DFT results

Task: estimate the r2SCAN+rVV10 result for Ba2BiSb2 (space group Immm).
Answer: density 6.60 g/cm³, energy above competing phases -4 meV/atom, cohesive energy 3.54 eV/atom and states at Fermi level 0.43 per eV per atom

Q: What does r2SCAN meta-GGA give for LaFeSi3 (space group I4mm)?
A: The net magnetic moment is 0.00 μB per atom.

Task: estimate the r2SCAN meta-GGA result for Ti4C3O (space group Pm-3m).
Answer: formation energy -1.47 eV per atom

Task: estimate the r2SCAN+rVV10 result for the K2NaAgAl4S8(001) surface (space group P212121).
Answer: surface energy 0.58 J/m²

Q: What does DFT (PBEsol) give for Pd2AgSi3Sb2P6 (space group I-42m)?
A: The volume is 18.6 Å³ per atom.

Task: estimate the r2SCAN+rVV10 result for ZnIrSbSeS (space group Pca21).
Answer: density 8.32 g/cm³, energy above competing phases 46 meV/atom and cohesive energy 4.25 eV/atom

Q: What does r2SCAN meta-GGA give for AuZn2InSb8 (space group P21)?
A: The net magnetic moment is 0.00 μB per atom.

Task: estimate the AMSET (on r2SCAN's bands) result for BiZn2BF4 (space group I-4) (wavelength: 580, thickness: 600, diameter: 10, bias: 0.5, gap: HSE06, bands: semilocal).
Answer: mobility of electrons in the photodiode 56.0 cm²/(V s) and mobility of holes in the photodiode 0.5 cm²/(V s)